Calculated properties

At the PBE+D3(BJ) level, monoclinic Mg$_{10}$TlGa in #5 (remark: doubtful: it includes the strain energy of another functional's geometry) shows a formation energy of -0.02 eV per atom.
According to r2SCAN+rVV10, monoclinic La$_3$ScO$_6$ in #8 has a formation energy of -3.70 eV per atom.
According to r2SCAN meta-GGA, monoclinic HfV$_3$Si$_4$ in #6 (remark: doubtful: it includes the strain energy of another functional's geometry) has a formation energy of -0.47 eV per atom.
At the DFT-LDA level, Na5NiSO2 in P4/mmm (remark: doubtful: it includes the strain energy of another functional's geometry) shows a formation energy of -1.16 eV per atom.
According to vdW-DF-cx, rhombohedral zinc germanium nitride in #160 has a formation energy of -0.34 eV per atom.
At the PET-OMat-S (machine-learned potential) level, hexagonal Ta$_4$RuN$_5$ in #187 shows a formation energy of -0.78 eV per atom.
At the rev-vdW-DF2 level, hexagonal MoTiS$_4$ in #187 shows a formation energy of -1.17 eV per atom.
According to PET-OMAD-S (machine-learned potential), orthorhombic Sr$_2$Pt$_5$Mg$_5$ in #38 has a formation energy of -0.63 eV per atom.
According to DFT (PBEsol), SnCrO5 in Pm has a formation energy of -1.44 eV per atom.
At the DFT-LDA level, tetragonal ZnInAl in #99 shows a formation energy of 0.13 eV per atom.
At the SevenNet-0 (machine-learned potential) level, orthorhombic SnGeO$_2$S$_2$ in #65 shows a formation energy of -0.76 eV per atom.
According to PET-MAD-S 1.6 (machine-learned potential), hexagonal NbReS$_4$ in #187 (remark: doubtful: it includes the strain energy of another functional's geometry) has a formation energy of -0.80 eV per atom.